[rev-vdW-DF2] MoOCl4 adsorbed on the Si-terminated (110) face of Mo3Si after preadsorption of 5.9 CH3 species per nm², supercell area of 1.35 nm² (remark: the layer rearranges into a higher form than its reference, and a lower one may exist): shortest Mo–Si bond length between adsorbate and surface = 2.46 Å, shortest Mo(adsorbate)–Mo(surface) bond length = 3.33 Å, shortest Cl–Mo bond length between adsorbate and surface = 2.41 Å, longest Mo-Cl bond length in the adsorbate = 2.67 Å, length of the Mo–O bond in the adsorbed state = 1.68 Å